crystal; system; theory; remark; molecular adsorption energy (negative if bound) [eV]
methylated amorphous SiO2 (a model of SiOCH), with 2.8 Si-CH3 and 1.4 OH per nm²; Mo(CO)6 adsorbed, 1.45 nm² cell; HSE06-D3(BJ)//r2SCAN+rVV10; "not checked against measurements; one patch of a glass that a learned potential made; the slab may have a lower form"; -0.71